## gas-phase reaction CHCCHCCF2 → CHCCHCCF + F
rev-vdW-DF2//PBE0-D3(BJ) results
remark: not checked against measurements
enthalpy of reaction at 298 K: 477.8 kJ mol⁻¹

## a 3-atom Co cluster on monolayer 1T-HfS2
r²SCAN+rVV10 results
remark: this method missed its lab check; reactions weren't searched for, so a lower one may exist
relative energy of the surface-bond-cleaving geometry versus the lowest-lying intact geometry: -0.38 eV

## hydroxylated β-Ga2O3(010), with 5.8 terminal OH and 5.8 bridging OH per nm², reaction O-H* + O-GaMe2* → (O)2GaMe* + CH4 (later ligand exchange; following O-H* + GaMe3 → O-GaMe2* + CH4; the grafted Ga is bonded to one O and one OH of the surface), 1.37 nm² cell
r²SCAN+rVV10 results
remark: not checked against measurements
net reaction energy to the desorbed, separated products: -0.16 eV
E_rxn to the isolated products, best site sampled: -0.40 eV
surface reaction energy excluding product desorption: -0.46 eV
ΔE_des of the gaseous product: 0.30 eV

## a-SiO₂ with 4.1 F atoms/nm², etch step (*O)SiF3 + FNO(g) → *ONO + SiF4(g) (FNO breaking the last Si-O back bond; once the site has reacted with 1 HF), at the Si atom initially coordinated to three F at 1.56, 1.57 and 1.57 Å and one O at 1.61 Å, breaking the 1.61 Å bond, 1.45 nm² supercell
r²SCAN+rVV10 results
remark: one edge is a state of the slab's back; one patch of a glass that a learned potential made; one site of one small amorphous model; the surface is metastable, as it has a lower form
energy of the highest occupied state of the initial slab, referenced to vacuum: -8.87 eV
E_LUMO − E_vac of the slab before reaction: -2.41 eV
highest occupied orbital energy ε_HOMO of the slab relative to E_vac (post-step, any volatile product removed): -8.11 eV
lowest unoccupied energy level of the slab relative to vacuum after the reaction step and removal of any gaseous product: -4.55 eV

## methylated silica glass (SiCOH) with three Si atoms per methyl group (simulation cell Si₃₀C₁₀O₅₅H₃₀), one Cl2 molecule, static structure, most stable location in one simulation box, center-to-nearest-atom distance in undisturbed glass: 2.61 Å, shortest contact: Cl···H 2.73 Å
r²SCAN+rVV10 results
remark: the glass is a bond-switching model
rigid-host harmonic ω_max of the guest: 540 cm⁻¹
guest harm. vib. freq. (2nd highest, glass fixed): 100 cm⁻¹
3rd highest harmonic frequency from the guest-only partial Hessian: 90 cm⁻¹
4th highest harmonic frequency of the guest (host atoms fixed): 70 cm⁻¹
5th highest harmonic frequency of the guest (host atoms fixed): 60 cm⁻¹
6th highest harmonic frequency of the guest (host atoms fixed): 50 cm⁻¹

## slab model of the tetragonal HfO₂ (101) surface (P42/nmc, free-standing, 6 cation layers), planes indexed in a 3.6 × 3.6 × 5.2 Å lattice, bare surfaces, 2 lutetium replacing hafnium and 1 oxygen vacancy per 45 Å² cell, dopants in the middle of the film
one-shot HSE06 on r²SCAN+rVV10 orbitals and geometries results
remark: not checked against measurements; includes the doped film's leaving its phase; the k-mesh can miss a band edge; 4f levels left out
ionization potential (IP) at the face with the higher vacuum level: 7.49 eV
ionization potential (IP) at the face with the lower vacuum level: 7.26 eV
electron affinity (E_vac − EC), higher-E_vac face: 1.98 eV
lower-vacuum-level-side electron affinity: 1.74 eV
calculated band-gap energy (counting any surface states): 5.51 eV

## clean Mo(110) compared with amorphous SiO₂ with an OH density of 4.1 nm⁻², initial uptake of tricarbonyl(trimethylenemethane)ruthenium with no inhibitor, precursor supplied at 10 Pa
transition-state theory on rev-vdW-DF2//r²SCAN+rVV10 (no better than guessing on published processes) results
remark: this method missed its lab check on sticking probabilities; first steps on ideal surfaces, not a film's selectivity; one patch of a glass that a learned potential made; the reference surface relaxed to a lower form; the slab has a lower form; this approach missed its lab check on selectivity; uptake on Mo(110) may be too high
orders of magnitude by which uptake on Mo(110) is faster than on SiO₂ at 150 °C: 8.7

## model native oxide of Cu: Cu₂O(100), bridging OH coverage 5.6 per nm², reaction O-H* + MoCl5 → O-MoCl4* + HCl at a full inhibitor layer of acetylacetone (enol) (bound by Hacac + OH* → C5H7O2* + H2O; 2.8 per nm²), less one molecule per cell,, slab cell with a surface area of 1.43 nm²
rev-vdW-DF2//r²SCAN+rVV10 results
remark: not checked against measurements
reaction energy including product desorption, relative to the separated reactants: -1.23 eV

## Ru (0001), bare, reaction HfCpCl3 → C5H4Cl3Hf* + H* (by C-H scission; HfCpCl3 = trichloro(cyclopentadienyl)hafnium) at a full inhibitor layer of acetic acid (bound by AcOH → C2H3O2* + ½ H2; 7.6 per nm²), 1.57 nm² slab cell, gas phase at 10 Pa
transition-state theory on optB88-vdW//r²SCAN+rVV10 results
remark: not checked against measurements; a surface atom is drawn up, over an unknown barrier; from a constrained structure, not a true saddle; the inhibitors move aside, over an unknown barrier; with estimated vibrations
log10 k_fwd (k_fwd in s⁻¹, adsorbed reactant) at 250 °C: -46.6

## an isolated pair of neutral Ni and Nb atoms, lowest electronic state found, relative to the separate atoms
scalar-relativistic MP2 results
remark: not checked against measurements
potential energy of interaction with the atoms 0.3 Å apart: 7469.2 eV
potential energy of interaction with the atoms 0.35 Å apart: 4997.3 eV
potential energy of interaction with the atoms 0.4 Å apart: 3481.9 eV
potential energy of interaction with the atoms 0.45 Å apart: 2480.2 eV
potential energy of interaction with the atoms 0.5 Å apart: 1811.3 eV
potential energy of interaction with the atoms 0.6 Å apart: 1006.3 eV

## the reactant complex of the gas-phase abstraction MoOF4 + H → MoOF3 + HF, doublet
PBE0-D3(BJ)//ωB97X-D3(BJ) results
remark: not checked against measurements
relative enthalpy at 298 K (vs. separated reactants): 0.5 kJ mol⁻¹

## alpha-Al2O3 in R-3c, interstitial C, net spin 0 μB at charge +4 and 1 μB at charge +3, in a metastable form at charge +3
r2SCAN results
remark: the same atoms are lower as another defect; an unsure charge correction; such values missed their lab check
E_rel (q = +4, from the q = +3 geometry): 1.79 eV

## gaseous Ru(allyl)(cod)⁻, singlet, anion of: (allyl)(1,5-cyclooctadiene)ruthenium
ωB97X-D3(BJ) results
shortest centre–ligand Ru–C bond distance: 2.070 Å
longest Ru–C distance from the central atom to a ligand: 2.159 Å
allyl-Ru-cod angle: 149 degrees

## bare (111)-oriented iridium surface, surface Ir atom (bonded to 9 Ir, and to Ti of the adsorbate; level with the adsorbate-free surface's top heavy atom; one of 2 alike) beside reacted TiI4 (split into I2Ti (on Ir) and 2 × I (on Ir)), adsorbed at a surface density of 0.98 × 10¹⁴ per cm²
r²SCAN+rVV10 results
remark: other products may be lower
minimum Ir–Ir bond length: 2.63 Å
max. Ir-Ir bond distance: 2.80 Å
Ir–Ti bond length to the adsorbate: 2.35 Å

## amorphous Ga-Zn-O with Ga:Zn = 1:2, Zn atom (bonded to 4 O; 3.14 Å from the defect) at an O vacancy (charge +2; the missing O was bonded to 1 Ga and 3 Zn; nearest metals Ga at 2.1 Å, Zn at 2.2 Å, Zn at 2.4 Å, Zn at 3.1 Å and Zn at 3.1 Å)
r2SCAN results
remark: not checked against measurements; a learned potential made the glass; without the cell's charged background, about 0.2 eV higher per unit of positive charge; with the core hole its sign may differ
Zn 1s binding energy shift in the initial-state approximation, relative to the Zn mean in the pristine film: -0.25 eV
initial-state contribution to the Zn 1s binding energy shift, referenced to the same atom with no defect present: 0.00 eV

## LuSi in Cmcm
LAK results
remark: not checked against measurements
total Fermi surface area, summed over both spins: 19.1 Å⁻²
average carrier speed at the Fermi level: 6.18 ×10⁵ m/s
N(EF): 0.398 states/(eV atom)

## free pair of neutral niobium and indium atoms, lowest-energy electronic solution found, classical scattering integral over the repulsive part of the pair potential, In impact on Nb at rest, energy as E_lab
scalar-relativistic r²SCAN results
remark: not checked against measurements
cross-section for nuclear stopping at an energy of 224 eV: 581 eV Å²
cross-section for nuclear stopping at an energy of 671 eV: 1090 eV Å²
cross-section for nuclear stopping at an energy of 2236 eV: 2040 eV Å²
cross-section for nuclear stopping at an energy of 6708 eV: 3300 eV Å²

## free pair of neutral sulfur and lanthanum atoms, lowest electronic state found, relative to the separated-atom limit
scalar-relativistic PBE0 results
remark: not checked against measurements
potential energy of interaction with the atoms 0.25 Å apart: 9314.4 eV
potential energy of interaction with the atoms 0.3 Å apart: 6143.0 eV
potential energy of interaction with the atoms 0.35 Å apart: 4128.8 eV
potential energy of interaction with the atoms 0.4 Å apart: 2887.7 eV
potential energy of interaction with the atoms 0.45 Å apart: 2095.0 eV
potential energy of interaction with the atoms 0.5 Å apart: 1565.4 eV

## excess Ir atom in non-crystalline Ni₆₀Nb₄₀, inserted into the largest voids, then relaxed, average over sites
r2SCAN results
remark: a learned potential made the glass
net Bader charge on Ir at the saddle point of the lowest-barrier jump: -1.20 e
Bader atomic volume of Ir at the saddle point of the lowest-barrier jump: 19.6 Å3
Ir magmom at the transition state of the easiest hop: 0.0 Bohr magnetons
distance from Ir to its nearest atom at the easiest hop's saddle: 2.42 Å

## amorphous In-Ga-Zn-O (In:Ga:Zn = 1:1:4), O atom (neighbours Ga at 1.85 Å (which has 4 O), Zn at 1.96 Å (3 O), Zn at 1.99 Å (3 O), Zn at 1.99 Å (4 O); 2.73 Å from the defect) at an O vacancy holding one H (charge +1; as H on metal; the missing O was bonded to 1 Ga and 3 Zn; nearest metals Ga at 1.7 Å, Zn at 1.9 Å, Zn at 2.5 Å, Zn at 2.6 Å and Zn at 3.2 Å)
r2SCAN results
remark: such values missed their lab check; a learned potential made the glass; includes a lasting rearrangement of the glass
nuclear quadrupole coupling constant C_Q of ¹⁷O: -2.09 MHz
quadrupolar asymmetry: 0.42

## gas-phase proton-transfer reaction SiH₃N(CH₃)₂ + HI → SiH₂IN(CH₃)₂ + H₂
CCSD(T)//ωB97X-D3(BJ) results
ΔH_rxn at 298 K: -88.2 kJ mol⁻¹

## wurtzite GaN in P63mc, Cu on Ga's site, charge -1, spin 1/2, about Cs symmetry
DD-PBE0 on HSE06 geometries results
total net spin on copper atoms: 0.68 electrons
total net spin on gallium atoms: 0.01 electrons
total net spin on nitrogen atoms: 0.31 electrons

## reaction H₃PO₄ + SiF₃(OAs(OH)₂) → SiF₃(OP(O)(OH)₂) + As(OH)₃ in aqueous solution, pure water as a continuum only, non-dissociated solutes at 1 mol/L
LC-ωPBE-D3(BJ)/SMD//B3LYP-D4 results
remark: checked against only a few measurements
change in Gibbs energy on reaction at 25 °C: 19.8 kJ mol⁻¹

## gaseous B2H6, name: diborane
ωB97M-V//ωB97X-D3(BJ) results
remark: the ion is at best metastable
B 2p AO contribution to the excess-electron MO (rearranged anion): 80 %
H 1s AO contribution to the excess-electron MO (rearranged anion): 14 %
excess-electron orbital weight outside the occupied shells of the isolated atoms (rearranged anion): 5 %
spatial extent (rms radius) of the excess-electron orbital in the anion at its rearranged geometry: 1.7 Å